crystal, symmetry, case, theory, result, expt.
Li2MgC2N4, P-3m1, -, HSE06, ε(0) 7.4, -
V2O5, Imm2, -, r2SCAN, high-frequency relative permittivity 5.69; lowest optical phonon frequency 39 cm⁻¹; maximum zone-center phonon frequency with LO-TO splitting 1060 cm⁻¹; highest principal index of refraction 2.53; largest principal value of Z*(V) 8.29 e, V2O5 (Pmmn): electronic permittivity = 4
ZnLa2O4, I4/mmm, -, r2SCAN, mass density 6.99 g/cm³; E_compound − E_competing phases 73 meV/atom; E_coh per atom 5.98 eV per atom, -
WAl12, Im-3, -, "r2SCAN, from the Fermi surface", mean intraband plasma frequency 3.57 eV, -
Zr2N2S, P6_3/mmc, -, HSE06, theoretical lowest direct bandgap 2.63 eV, -
CuPtAsS2, Cmc21, -, r2SCAN+rVV10, "width of the hyperbolic energy window 0.00 eV; CIE 1976 a,b chroma 1; lightness L* 71; a* (redness/greenness) 1; b* value 0.00; integrated solar absorptance A_sol of an optically flat surface 56 %", -
NaLu2Au3, P4/mmm, -, r2SCAN, formation enthalpy -0.71 eV per atom, -
AgK2PS4, I-4, "gap: HSE06, wavelength: 1064, thickness: 500", "r2SCAN with independent particles and HSE06's gap, at long wavelengths", index of refraction n(λ → ∞) at the independent-particle level 2.08; zero-frequency birefringence at the independent-particle level 0.104, -
Ru2LaP2, I4/mmm, -, r2SCAN, mass density 7.52 g/cm³; E_compound − E_competing phases -87 meV/atom; E_coh per atom 5.81 eV per atom; D(EF) 0.55 per eV per atom, -
CaTi4N5, R-3m, -, PBEsol with the coupling to phonons, electronic specific heat coefficient γ 12.81 mJ/(mol K²), -
SnZr2Sc, P4/mmm, -, r2SCAN, volume per atom 22.2 Å3/atom, -
LiAgZnS2, P3m1, -, r2SCAN, formation enthalpy -0.78 eV per atom, -